First-principles data

[LAK on r²SCAN geometries] amorphous-phase Ga2O3, Ga atom (bonded to 4 O; 3.94 Å from the defect) at an O vacancy (charge 0; the missing O was bonded to 3 Ga; nearest metals Ga at 1.6 Å, Ga at 1.6 Å, Ga at 2.7 Å, Ga at 3.1 Å and Ga at 3.6 Å) (remark: such values missed their lab check; a learned potential made the glass): ⁷¹Ga C_Q = -14.1 MHz
[HSE06 on r²SCAN geometries] amorphous Ga-Zn oxide (Ga:Zn = 1:1), Ga atom (bonded to 4 O; 3.99 Å from the defect) at an O vacancy holding one H (charge -1; as H on metal; the missing O was bonded to 2 Ga and 2 Zn; nearest metals Ga at 1.1 Å, Ga at 1.7 Å, Zn at 2.3 Å, Zn at 2.4 Å and Zn at 3.5 Å) (remark: such values missed their lab check; a learned potential made the glass; metals trap two of the electrons): ⁷¹Ga C_Q = 21.1 MHz